Calculations on a perovskite-type SrTiO3/SrZrO3 superlattice with (111) interfaces (P21/c structure, 1/1 cation layers per period, no external stress, a ≤ b ≤ c in pseudocubic notation) with LDA (remark: the same calculation in r2SCAN+rVV10 missed its lab check; omits the quantum motion that keeps real SrTiO3 non-polar) yield a soft-mode frequency (E ∥ a) of 132 cm-1, a b-axis soft-mode frequency of 133 cm-1, a soft-mode frequency (E ∥ c) of 133 cm-1, a soft-mode fraction of the ionic dielectric constant along a of 0.22, a soft-mode dielectric strength normalised to the sum over all polar phonons (E ∥ b) of 0.15 and a soft-mode share of the c-axis lattice permittivity of 0.15.

With ωB97M-V//ωB97X-D3(BJ), we obtain for the gas-phase dissociation Ge(iPr)Cl3⁺ → Ge(iPr)Cl2 + Cl⁺ (remark: not checked against measurements) a 0 K dissociation energy of 7.27 eV.

Calculations on an MFM capacitor at V = 0 (film: Pca21 Hf0.5Zr0.5O2 (001), both electrodes: W (110)) (8 cation planes thick, ordered alloy, bcc W strained to fit the film, abrupt single-domain model, polarization counted from cubic fluorite, with 1/2 O removed and 1/2 N added for each outermost cation at its top interface, polarized toward the top interface) with TASK on r²SCAN+rVV10 geometries (remark: not checked against measurements) yield a shift in the top-electrode electron injection barrier, referenced to the stoichiometric interface of -0.74 eV.

With LAK on r²SCAN geometries, we obtain for an In atom (bonded to 5 O; 3.65 Å from the defect) at interstitial H (charge -1; as H on metal; nearest metals Zn at 1.6 Å, In at 2.3 Å, In at 2.6 Å, Ga at 3.4 Å and In at 3.6 Å) in amorphous multicomponent oxide with In, Ga and Zn cations in a mole ratio of 2:2:1 (remark: such values missed their lab check, which had only other elements; a learned potential made the glass; usually not the lowest form at this charge) a C_Q (e²qQ/h) of ¹¹⁵In of -155 MHz.

Calculations on a Zn atom (neighbours O at 1.97, 2.00 and 2.07 Å; nearest metal Zn at 2.86 Å; 1.85 Å from the defect) at an O vacancy (charge +1; the missing O was bonded to 4 Zn; nearest metals Zn at 1.8 Å, Zn at 1.8 Å, Zn at 1.9 Å, Zn at 2.1 Å and Ga at 3.4 Å) in amorphous In-Ga-Zn oxide (In:Ga:Zn = 5:1:6) with HSE06 on r²SCAN geometries (remark: not checked against measurements; a learned potential made the glass; it may ionize in a larger cell; the isotropic part lacks core polarization; this form is never the stable one in HSE06) yield a contact hyperfine coupling to the Zn-67 nucleus of 100 MHz, a ⁶⁷Zn hyperfine principal value (smallest in magnitude) of 93.0 MHz, an intermediate-magnitude principal value of the ⁶⁷Zn hyperfine tensor of 97.0 MHz and a ⁶⁷Zn hyperfine coupling Azz (largest-magnitude principal value) of 110 MHz.

Calculations on silver on a tungsten site at a coherent twin boundary (CTB) on (112) in W (space group Im-3m, cubic) with RPBE on r²SCAN geometries (remark: not checked against measurements) yield a segregation energy at the site closest to the fault plane (negative = bound) of -0.238 eV and a ΔE_seg (most favorable site near the fault, negative = segregation favored) of -0.544 eV.

With RPBE//r²SCAN+rVV10, we obtain for HfCl4 adsorbed on Rh(111) (clean surface) (0.99 nm² supercell) (remark: not checked against measurements; its electronic state is in doubt; r2SCAN+rVV10's magnetism here may be an artefact) a non-dissociative adsorption energy (negative if bound) of -0.30 eV.

Calculations on CO2* on Ru(10-15) with r²SCAN+rVV10//rev-vdW-DF2 (remark: the same calculation in rev-vdW-DF2 missed its lab check on binding energies) yield a harmonic Gibbs free energy of adsorption at 10 Pa and 200 °C of -0.32 eV, a harmonic Gibbs free energy of adsorption at 10 Pa and 300 °C of -0.07 eV and a harmonic Gibbs free energy of adsorption at 10 Pa and 400 °C of 0.17 eV.

With r²SCAN, we obtain for a Si dangling bond (backed by two Si and one O) near the interface of HfO2/SiO2 on Si(001) (0.6 Å into the Si from interface 1, the upper (001) face of Si against SiO2, total charge 0, reaction: Si-H + NH3 → Si-NH2 + H2) (remark: one path at one site in one model; an end point may not be fully relaxed; not checked against measurements) an activation energy of the forward reaction of 1.40 eV, an activation energy for the reverse reaction, Ea,r of 1.46 eV and a reaction energy of -0.06 eV.

With r²SCAN+rVV10//rev-vdW-DF2, we obtain for MoBr2 adsorbed on the Si-terminated (112) surface of tetragonal MoSi2 (remark: the same calculation in rev-vdW-DF2 missed its lab check) a formation energy referenced to solid Mo and gas-phase HBr and H2 of -3.44 eV.

Calculations on wurtzite GaN doped with 16.7% La on the cation sites ((0001) epitaxial film, +3% biaxial strain, alloy modeled by one Ga40La8N48 SQS, polarization reversal of 48 formula units along the lowest path found without constraints) with GGA-PBEsol (remark: not checked against measurements) yield a polarisation switching barrier of 56.3 meV per formula unit.

With ωB97M-V//ωB97X-D3(BJ), we obtain for the gas-phase dissociative ionization e⁻ + GeMe3(vinyl) → GeMe3⁺ + C2H3 + 2 e⁻ (remark: not checked against measurements) a thermochemical threshold at 0 K of 10.01 eV.

Calculations on methoxo(methyl)bis(methylcyclopentadienyl)hafnium adsorbed on a full inhibitor layer of acetylacetone (enol) (bound by Hacac + OH* → C5H7O2* + H2O; 3.3 per nm²), less one molecule per cell, on amorphous HfO2 with 6.7 OH per nm² (1.19 nm² cell, gas at 10 Pa) with transition-state theory on HSE06-D3(BJ)//r²SCAN+rVV10 (remark: not checked against measurements; one patch of a glass that a learned potential made; with estimated vibrations) yield a lg θeq for molecular adsorption at 250 °C, with no reactions considered of -6.8.

With r²SCAN+rVV10, we obtain for an adatom of H on free-standing monolayer WS2 (2H) under 2% biaxial compression (remark: the same atoms are lower as another defect; such values missed their lab check) a (0/+) thermodynamic transition level above the valence band edge of 0.94 eV, a (0/+) thermodynamic transition level below the conduction band edge of 1.17 eV and a position of the +1/0 defect transition level relative to E_vac of -4.93 eV.

With r²SCAN+rVV10//rev-vdW-DF2, we obtain for the reaction Ni(tmeda)Cl2* + SiCl3* → Ni(tmeda)Cl* + SiCl4* on Ni-terminated δ-Ni2Si(100) (axes b < a < c) (tmeda: tetramethylethylenediamine) (remark: this method puts whole depositions too far uphill) an energy change of the surface reaction, each species adsorbed on its own of -0.26 eV.

With HSE, we obtain for zinc- and tin-codoped wurtzite GaN, with 8.33% and 8.33% of cation sites occupied, respectively (0 GPa, Ga40Zn4Sn4N48 quasirandom supercell, single configuration) (remark: the same calculation in r2SCAN+rVV10 missed its lab check) an ε∞,⊥ of 5.30 and an optical dielectric constant along the c-axis of 5.48.